Simulation summary

DFT-r2SCAN predicts that YTi2Pt2In3 [Amm2] has a ħω_p (intraband, unscreened) of 3.18 eV, a lowest principal unscreened plasma frequency of 1.94 eV, a lowest volume plasmon energy Ep of 12.98 eV, a solar absorptivity of the opaque material of 40 %, a visible light transmittance of a 10 nm film of 18 % and a width of the photon-energy range with hyperbolic dispersion of 0.09 eV.
DFT-r2SCAN gives Ca3PaNp2N6 [C2/m] a cell volume per atom of 15 Å^3/atom.
DFT-r2SCAN predicts that Nb12GaSn3 [Pmmm] has an avg. Bader charge (Nb) of 0.32 e, an avg. Bader charge (Ga) of -0.81 e and an avg. Bader charge (Sn) of -1.00 e.
DFT-r2SCAN predicts that Ca2Rh4Sn3Sb [P-4m2] has a Ca 3d partial density of states at the Fermi level per eV per Ca atom of 0.34, a Rh 4d partial density of states at the Fermi level per eV per Rh atom of 0.44, a Sn 5s partial density of states at the Fermi level per eV per Sn atom of 0.052, a Sn 5p partial density of states at the Fermi level per eV per Sn atom of 0.39, a Sb 5s partial density of states at the Fermi level per eV per Sb atom of 0.031 and a Sb 5p partial density of states at the Fermi level per eV per Sb atom of 0.46.
DFT-r2SCAN predicts that Y2Zr3Rh4 [P2_1/c] has an Y 4d PDOS per atom integrated over occupied states of 1.9, an occupied Y 4d band center relative to the Fermi level of -2.33 eV, a Zr 4d PDOS per atom integrated over occupied states of 2.9, an occupied Zr 4d band center relative to the Fermi level of -2.50 eV, a Rh 4d PDOS per atom integrated over occupied states of 8.4 and an occupied Rh 4d band center relative to the Fermi level of -2.82 eV.
DFT-r2SCAN predicts that ordered Zr0.6Ti0.4 [C2/c] has an enthalpy of formation of 0.1 eV atom⁻¹.
r2SCAN+rVV10 gives Ca2SnBi4 [I4/mmm] a Bi 6p PDOS per atom integrated over occupied states of 3.6 and an occupied Bi 6p band center relative to the Fermi level of -2.50 eV.
DFT-r2SCAN predicts that Ta5MnRu4 [P4/mmm] has a Ta 5d partial density of states at the Fermi level per eV per Ta atom of 0.72, a Mn 3d partial density of states at the Fermi level per eV per Mn atom of 0.35 and a Ru 4d partial density of states at the Fermi level per eV per Ru atom of 0.72.